First-principles data

A H–Si defect pair (H_i–Si_Hf) in polar orthorhombic HfO2 (space group Pca21) (charge 0, spin 1/2, about C1 symmetry) was studied in hybrid DFT (HSE06) (remark: this charge is never the stable one; the electron may be partly the host's own), where its spin population summed over all H atoms equals 0.22 electrons, its spin population summed over all Hf atoms equals 0.03 electrons, its spin population summed over all O atoms equals 0.36 electrons and its spin population summed over all Si atoms equals 0.39 electrons.